Task: estimate the PBEsol result for Ni3In2Se2 (No. 166) (under 16 GPa pressure).
Answer: softest optical mode frequency at q = 0 (negative if unstable) 98.31 cm-1

Task: estimate the MN12-SX result for Al2SSe2 (Imm2).
Answer: calculated E_gap 3.33 eV

Q: What does LDA give for Cs2ZnO2 (No. 139)?
A: The calculated smallest direct gap is 2.236 eV.

Task: estimate the HSE06 result for Au4Ca4Bi3Sb (P-43m).
Answer: density of electronic states g(E) within roughly 0.4 eV on either side of the Fermi level 0.065 states/eV per atom, Voigt–Reuss–Hill shear modulus 28.89 GPa, E_Hill 74.20 GPa, largest normal-mode wavenumber at the simulation cell's Brillouin-zone center 190.3 cm-1, mixing enthalpy with respect to F-43m AuCaBi and F-43m AuCaSb 1.756 meV per atom and Voigt-Reuss-Hill Poisson ratio ν_VRH 0.284

Q: What does rev-vdW-DF2 give for SrCu2Te2 (I4/mmm)?
A: The formation energy is -0.59 eV atom⁻¹.

Q: What does r²SCAN give for Sc2MnIr2Sn (P-3m1)?
A: The density of electronic states g(E) within roughly 0.2 eV on either side of the Fermi level is 0.353 states/eV per atom, the spin polarization near the Fermi level is 25.52 % and the largest single-site spin moment (m_max) is 4.117 Bohr magnetons.

Task: estimate the r²SCAN result for Na2SrSe2 (P-3m1).
Answer: mean high-frequency relative permittivity 4.012, n∞ (orientational average) 2.003 and birefringence (ne − no) -0.026

Task: estimate the r²SCAN result for Pt3Sn2S2 (No. 166).
Answer: formation energy -0.40 eV atom⁻¹